Computed values

Within GGA-PBEsol, Ru2CoAl3 [I4/mmm] is found to have an E_f of -0.63 eV atom⁻¹. Within r²SCAN+D3(BJ)-ATM, a (11-20) slab of rhombohedral Ti2AlC [R3m] (t_film = 6.1 Å) is found to have an electron work function of 3.14 eV. Within mTASK, Zr2Sn [Pnma] is found to have a DOS within ~0.4 eV of EF of 0.705 states/eV per atom. Within GGA-PBEsol, L12 MnPd3 [Pm-3m] is found to have an E_f of -0.18 eV atom⁻¹. A neutral vacant nitrogen site (site 6 of 7) in monoclinic YSc5InN7 [Cm] (28-atom supercell, referenced to the pure elements) was studied in LDA (remark: doubtful: it includes the strain energy of another functional's geometry), where its formation energy equals 2.42 eV. Hf4InGa [P4/mcc] was studied in TASK, where its DOS within ~0.4 eV of EF equals 0.808 states/eV per atom. Within r²SCAN+rVV10, niobium incorporated on the hafnium sublattice in cubic MnHfF6 [Fm-3m] (substituted fraction x = 1/4) (remark: doubtful: the run may have ended in a false, metastable or unconverged electronic or spin state) is found to have a substitutional energy of 4.42 eV. Within r²SCAN, tetragonal CuZr2Sb3 [P-4m2] is found to have a DOS within ~0.4 eV of EF of 0.502 states/eV per atom.